Calculated properties

| Compound | Symmetry | System | Theory | Remark | Total spin magnetic moment of the cell [Bohr magnetons] | Largest local magnetic moment (spin contribution) [Bohr magnetons] |
|---|---|---|---|---|---|---|
| Al2Zn3Te6 | R3, no. 146 | V_Al^{0} (site 2 of 2), simulation box of 33 atoms | AM05 | doubtful: the moment doesn't fit the electron count, so bands are partly filled on this k-mesh | 0.655 | 0.079 |
| Na5CuO2Te | P4/mmm | neutral Cu interstitial, 36-atom cell | PBEsol | - | 0.991 | 0.286 |
| Al3Ga2In2P7 | R3m, no. 160 | V_P^{0} (site 4 of 7), simulation box of 42 atoms | r2SCAN | doubtful | 0.333 | 0.041 |
| Zn2CdMg2Se5 | Imm2, no. 44 | Sb_Se (next to 3 Mg and 1 Zn), 2.86% Sb-doped | r2SCAN | - | 1 | 0.290 |